DFT results

According to r2SCAN+rVV10, Zn4TeS3 [I-42m] has a magnetic moment of 0.00 μ_B/atom. According to DFT (r2SCAN), BaMnC₂O₆ [R3̄c] has a shear modulus G of 23 GPa and an elastic modulus (E) of 63 GPa. According to r2SCAN+rVV10, MgZn2BeTe4 [I-42m] has a formation enthalpy of -0.62 eV/atom. According to r2SCAN+U, Pb2MnReO6 [I4mm] has a site magnetic moment (max.) of 4.01 Bohr magnetons, a magnetisation μ0M of 0.00 T and a magnetic energy difference ΔE = E_other − EFM (lowest-energy other order) of -16 meV per magnetic atom. According to G0W0@r2SCAN, AcLaCl₆ [P6̄] has a theoretical minimum direct gap minus fundamental gap from G0W0, excluding exciton binding of 0.00 eV. At the DFT (r2SCAN) level, CdBiO₂Cl [P2₁/m] shows a ρ_calc of 6.79 g/cm^3, an E_compound − E_competing phases of -31 meV per atom and an energy of cohesion of 3.45 eV/atom. According to r2SCAN with independent particles and HSE06's gap, where absorption reaches 1 per μm, NaBO₂ [R3̄c] (gap: HSE06, wavelength: 589, thickness: 500) (remark: 0.88 eV above the gap) has an E(α = 1 μm⁻¹) of 6.91 eV. At the r2SCAN+U level, rutile MoO₂ [P4₂/mnm] shows a transport spin polarization for the optimal current direction of 0.0 %, a maximal altermagnetic spin-splitting energy of 0.00 eV, an average altermagnetic (AM) splitting of opposite-spin bands of 0.000 eV and an energy of the lowest non-altermagnetic order relative to the lowest altermagnetic order of -179.2 meV per magnetic atom.